## BN (F-43m), Cu on B's site, charge -2
r²SCAN results
Cu-N bond length (4 nearest N atoms): 1.83 Å
Cu–N bond-stretching force constant (4 nearest N neighbours): 16.2 eV/Å²